| formula | case | functional | remark | core-level Co 2p3/2 binding energy (from the Fermi level, calibrated to one measured line) [eV] |
|---|---|---|---|---|
| pristine Co(0001) | surface Co atom (bonded to 9 Co, and to Zr of the adsorbate; 0.2 Å below the adsorbate-free surface's top heavy atom) beside intact adsorbed ZrCl4, adsorption density 1.19 nm⁻² | RPBE ΔSCF on r2SCAN+rVV10 geometries | its lab check passed, but had no case like this; its calibration, in a metal, may not carry over; about the mean of a spin-split line | 778.39 |
| pristine CoSi2(111) terminated by a complete Si–Co–Si triple layer | surface Co atom (bonded to 7 Si, and to Al of the adsorbate; 0.6 Å below the adsorbate-free surface's top heavy atom) beside intact adsorbed Al(NMe2)3, adsorption density 0.91 nm⁻² | RPBE ΔSCF on r2SCAN+rVV10 geometries | its lab check passed, but had no case like this; its calibration, in a metal, may not carry over | 778.63 |